Simulation summary

We ran GAM on a neutral missing Li atom in Li2RhO2F (P-3m1) (supercell size: 54 atoms) and found that its total spin moment ms of the cell is 1 Bohr magnetons and its largest local magnetic moment (spin contribution) is 0.108 Bohr magnetons. We ran DFT (r2SCAN) on a neutral Li-on-Al antisite in LiZn2AlO4 (lithium zinc aluminum oxide) (I-42m) (supercell size: 40 atoms) and found that its total spin moment ms of the cell is 2 Bohr magnetons and its largest local magnetic moment (spin contribution) is 0.268 Bohr magnetons. When a neutral N vacancy in Mn3AuN (Pm-3m) (35-atom cell) is calculated with hybrid DFT (HSE06) (remark: not the ground state), the total spin moment ms of the cell is 81.06 Bohr magnetons and the largest local magnetic moment (spin contribution) is 3.890 Bohr magnetons. When V substituting for W in a sheet of Ag2WSe4 (1 in 4) is calculated with DFT (r2SCAN) (remark: doubtful), the total spin moment ms of the cell is 0.500 Bohr magnetons and the largest local magnetic moment (spin contribution) is 0.053 Bohr magnetons. We ran vdW-DF on an In substitutional on Mg in Rb2MgMnF6 (rubidium magnesium manganese fluoride) (Fm-3m) (1 out of 4) and found that its total spin moment ms of the cell is 19 Bohr magnetons and its largest local magnetic moment (spin contribution) is 4.629 Bohr magnetons. We ran DFT (r2SCAN) on a neutral S vacancy (site 3 of 3) in Ba6S5Te (C2/m) (36-atom cell) (remark: doubtful: the moment doesn't fit the electron count, so bands are partly filled on this k-mesh) and found that its total spin moment ms of the cell is 0.946 Bohr magnetons and its largest local magnetic moment (spin contribution) is 0.030 Bohr magnetons. When a neutral missing O atom (site 8 of 10) in ordered Ta0.5Nb0.5VO5 (P1) (supercell size: 28 atoms) is calculated with DFT (PBEsol) (remark: doubtful: it relaxed to a cell whose proportions differ from the given one's by over 8%), the total spin moment ms of the cell is 2 Bohr magnetons and the largest local magnetic moment (spin contribution) is 0.692 Bohr magnetons. When a neutral Sn vacancy (8-fold site) in CsRb3Cd2Sn2 (Pm) (32-atom cell) is calculated with TM (remark: doubtful), the total spin moment ms of the cell is 0.283 Bohr magnetons and the largest local magnetic moment (spin contribution) is 0.013 Bohr magnetons.